According to DFT (LDA), a cadmium dopant on a manganese site (CdMn) in MnCo2Ge [Fm-3m] (25% Cd) has a near-Fermi-level density of states (DOS, window half-width ≈ 0.4 eV) of 0.618 states/eV per atom, a spin polarisation in the vicinity of the Fermi level of 23.19 %, a net spin magnetization integrated over the cell of 14.93 Bohr magnetons and a maximum local spin moment of 2.749 Bohr magnetons. At the GAM level, NbB2 [P-3m1] shows a near-Fermi-level density of states (DOS, window half-width ≈ 0.4 eV) of 0.313 states/eV per atom. At the r2SCAN+SOC level, Te substituting for As (site 1 of 2) in La5As4Sb [Immm] (1 in 12) shows a near-Fermi-level density of states (DOS, window half-width ≈ 0.4 eV) of 0.145 states/eV per atom. According to rev-vdW-DF2, Hf2NbWC4 [P-1] has a near-Fermi-level density of states (DOS, window half-width ≈ 0.4 eV) of 0.316 states/eV per atom. At the DFT (LDA) level, a lead dopant on an indium site (PbIn) in LaNi2In [Pmma] (1 in 8) shows a near-Fermi-level density of states (DOS, window half-width ≈ 0.4 eV) of 0.683 states/eV per atom. At the DFT-PBEsol level, CoNi3Cu4 [P-4m2] shows a near-Fermi-level density of states (DOS, window half-width ≈ 0.4 eV) of 1.063 states/eV per atom, a spin polarisation in the vicinity of the Fermi level of -53.40 % and a maximum local spin moment of 1.594 Bohr magnetons. At the r2SCAN+D3(BJ) level, a germanium dopant on an arsenic site (GeAs) in Cu3AsS2Se2 [Fmm2] (1 in 4) shows a near-Fermi-level density of states (DOS, window half-width ≈ 0.4 eV) of 0.325 states/eV per atom. According to r2SCAN+SOC, La substituting for Sr in SrMg2InSn [I4mm] (1 in 9) has a near-Fermi-level density of states (DOS, window half-width ≈ 0.4 eV) of 0.276 states/eV per atom. According to r2SCAN+SOC, Sn substituting for Sb in Ba2Au4Ga3Sb [P-4m2] (1 in 4) has a near-Fermi-level density of states (DOS, window half-width ≈ 0.4 eV) of 0.446 states/eV per atom. At the DFT-r2SCAN level, a molybdenum dopant on a bismuth site (MoBi) (site 1 of 2) in La8SnBi4Te3 [R-3m] (1 in 8) shows a near-Fermi-level density of states (DOS, window half-width ≈ 0.4 eV) of 0.409 states/eV per atom. According to DFT-r2SCAN, a neutral yttrium vacancy (VY) (11-fold site) in Y6RuSb2 [P-62m] (27-atom cell) has a near-Fermi-level density of states (DOS, window half-width ≈ 0.4 eV) of 0.858 states/eV per atom. According to DFT-PBEsol, a neutral Ni vacancy (next to 4 Mn, 2 Ni and 6 Pd) in Mn2CoPd2Ni3 [Pmm2] (32-atom cell) has a near-Fermi-level density of states (DOS, window half-width ≈ 0.4 eV) of 1.218 states/eV per atom, a spin polarisation in the vicinity of the Fermi level of 3.41 %, a net spin magnetization integrated over the cell of 39.74 Bohr magnetons and a maximum local spin moment of 3.439 Bohr magnetons. According to N12, Sr2Rh4PdSb3 [P-4m2] has a near-Fermi-level density of states (DOS, window half-width ≈ 0.4 eV) of 0.747 states/eV per atom. At the r2SCAN+SOC level, Ba3Sc2BiO9 [P-3m1] shows a near-Fermi-level density of states (DOS, window half-width ≈ 0.4 eV) of 0.596 states/eV per atom. At the DFT-PBEsol level, Ga substituting for Al in Zr6InAl [Pm-3] (1 in 4) shows a near-Fermi-level density of states (DOS, window half-width ≈ 0.4 eV) of 1.099 states/eV per atom. At the vdW-DF level, a barium dopant on a strontium site (BaSr) (3-fold site) in Sr2Ag [C2/m] (1 in 24) shows a near-Fermi-level density of states (DOS, window half-width ≈ 0.4 eV) of 0.726 states/eV per atom.